Computed values

bond cleavage in CH3OH* to yield CH3O* and H* on Mo(110) with an acetylacetonate adlayer of 2.3 ligands nm⁻², 1.75 nm² cell, acac: acetylacetonate | harmonic transition-state theory on r2SCAN+rVV10//rev-vdW-DF2 (remark: the same calculation in rev-vdW-DF2 missed its lab check on clean surfaces' barriers; the layer has a lower arrangement that the search missed; the barrier may be too high, as the path starts above the reactants' lowest state; any barrier to entering the layer is left out) | log10(reaction probability per collision from the gas) at 300 °C, site blocking by the layer ignored: 0.0
the reaction SiHCl3* → SiCl3* + H* on Co/Si-terminated CoSi(100) precovered with 1.9 (Cp) per nm², 1.56 nm² cell | harmonic transition-state theory on optB88-vdW//rev-vdW-DF2 (remark: the same calculation in rev-vdW-DF2 missed its lab check on clean surfaces' barriers; any barrier to entering the layer is left out; may be too fast, as any rise to the separated fragments isn't counted) | log10(reaction probability per collision from the gas) at 300 °C, site blocking by the layer ignored: -1.1
surface reaction N2H4(ads) → NH2NH(ads) + H(ads) on Ir(111) precovered with 1.2 ethylcyclopentadienyl groups per nm², 1.61 nm² cell | harmonic transition-state theory on r2SCAN+rVV10//rev-vdW-DF2 (remark: the same calculation in rev-vdW-DF2 missed its lab check on clean surfaces' barriers; any barrier to entering the layer is left out) | log10(reaction probability per collision from the gas) at 300 °C, site blocking by the layer ignored: 0.0
reaction SiH3CH3* → SiH2CH3* + H* on Si-terminated CoSi2(111) precovered with 3.6 CO per nm², 1.12 nm² cell | harmonic transition-state theory on optB88-vdW//rev-vdW-DF2 (remark: the same calculation in rev-vdW-DF2 missed its lab check on clean surfaces' barriers; any barrier to entering the layer is left out) | log10(reaction probability per collision from the gas) at 300 °C, site blocking by the layer ignored: -4.8